Simulation summary

Formula  Space group  Functional  Remark  Bulk modulus [GPa]
Hf3ZrAu4Al4  Imm2  MACE-MPA-0 (machine-learned potential)  -  132
Nb2PtSi2  Immm  MACE-MPA-0 (machine-learned potential)  -  251
Zr2Pd2LiAg  Amm2  HSE06  -  116
Ta4Mo3Pt  Pmmm  MACE-MPA-0 (machine-learned potential)  -  260
ZrTi2Ru  P4/mmm  PBEsol  -  145
CsZnP  P63/mmc  PBEsol  -  39
VGeS4  I4_1md  MACE-MPA-0 (machine-learned potential)  -  66
Ni6BSn2  Fm-3m  PET-OMat-S (machine-learned potential)  -  168
ScTaO4  I-4m2  PBEsol  -  177
LaY2Rh3C6  C2  PBEsol  doubtful: it relaxed to a cell whose proportions differ from the given one's by over 8%  160
Rb2NaTeH  P4/mmm  PET-OMat-S (machine-learned potential)  -  15
Y2ScIn3Se6  C2/m  MACE-MPA-0 (machine-learned potential)  -  33
Ag2MgSnS3Se  Cm  PET-OMAD-S+D3(BJ) (machine-learned potential)  -  61
ordered Rb0.25K0.5Na0.25Br  P2/m  HSE06  -  15
Ca2NbN3  C2/c  PET-OMat-S+D3(BJ) (machine-learned potential)  -  123
MgV2O2F8  C2/m  SevenNet-l3i5+D3(BJ) (machine-learned potential)  -  24